First-principles data

When gaseous BF⁺ (doublet, cation of: boron monofluoride) is calculated with ωB97X-D3(BJ), the net atomic charge of boron in the Hirshfeld scheme is 0.92 e, the net atomic charge of fluorine in the Hirshfeld scheme is 0.08 e, the Hirshfeld ρ_s(B) is 0.97 and the Hirshfeld ρ_s(F) is 0.03. When the reaction Si2H6(g) → SiH3* + SiH3* (dissociative adsorption) at the two atoms of one dimer (bare Si and bare Si) on otherwise H-covered Si(001)-2×1, with one Ge atom in the nearest like top site that isn't bonded to the site (2.36 nm² cell) is calculated with HSE06-D3(BJ)//r2SCAN+rVV10 with a ωB97M-V cluster correction (remark: r2SCAN+rVV10 missed its lab check on barriers), the ΔE‡ (from the adsorbed state) is 0.39 eV, the relative energy of the transition state (zero = separated reactants) is -0.14 eV, the barrier for the reverse reaction is 2.65 eV and the overall barrier height, largest energy difference between any state and a later, higher one is 0.39 eV.